DFT results

Within HSE06 ΔSCF on r²SCAN+rVV10 geometries, a surface O atom (bonded to Si, and to Si of the adsorbate; 0.8 Å below the adsorbate-free surface's top heavy atom) beside reacted Si(nPr)Cl3 (split into C3H7Cl2Si (on O) and Cl (on Si)) on dehydrated a-SiO$_2$ (strained, exposed Si sites, 1.4 free OH nm⁻²) (adsorbate coverage of 0.69 per nm²) (remark: its lab check passed, but had no case like this; one small patch, and a learned potential made the glass; the surface is metastable, as it has a lower form; other products may be lower) is found to have an O 1s binding energy (referenced to the vacuum level of the adsorbate-free surface, calibrated to one measured line) of 537.97 eV and an E$_B$(O 1s) − E$_B$(substrate O 1s) of -0.18 eV.
A surface O atom (bonded to Hf, and to C of the adsorbate; accepting an H bond from O; level with the adsorbate-free surface's top heavy atom) beside reacted CH2 (turned into CH3 (with H from the slab, on O)) on hydroxylated ($\bar{1}$11) surface of monoclinic HfO$_2$ with 2.3 terminal and 2.3 bridging OH groups per nm² (adsorbate coverage of 0.76 per nm²) was studied in HSE06 ΔSCF on r²SCAN+rVV10 geometries (remark: its lab check passed, but had no case like this; other products may be lower), where its O 1s binding energy (referenced to the vacuum level of the adsorbate-free surface, calibrated to one measured line) equals 535.81 eV and its E$_B$(O 1s) − E$_B$(substrate O 1s) equals 0.61 eV.
A surface O atom (bonded to 2 Al; 4.9 Å below the adsorbate-free surface's top heavy atom) beside reacted W(NtBu)2(NMe2)2 (turned into C12H31N4W (with H from the slab, on O)) on OH-terminated amorphous Al$_2$O$_3$ (7.2 OH nm⁻²) (adsorbate coverage of 0.45 per nm²) was studied in r²SCAN ΔSCF on r²SCAN+rVV10 geometries (remark: its lab check passed, but had no case like this; one small patch, and a learned potential made the glass; the surface is metastable, as it has a lower form; other products may be lower), where its O 1s binding energy (referenced to the vacuum level of the adsorbate-free surface, calibrated to one measured line) equals 534.60 eV, its E$_B$(O 1s) − E$_B$(substrate O 1s) equals -1.43 eV, its O 1s core-level shift excluding final-state screening, relative to the same line of the substrate equals -1.31 eV and its O 1s XPS shift due to final-state effects, measured from the substrate's own peak equals -0.12 eV.
Within RPBE ΔSCF on r²SCAN+rVV10 geometries, an O atom (in C5MoO5; bonded to C; one of 3 alike) of the adsorbed product of the step Mo(CO)6 → Mo(CO)5* + CO* on pristine tungsten (110) substrate (adsorbate coverage of 0.88 per nm²) (remark: its lab check passed, but had no case like this; the product may have lower forms; a charge-transfer final state, so the main line may lie higher) is found to have an O 1s binding energy (referenced to the Fermi level, calibrated to one measured line) of 532.37 eV.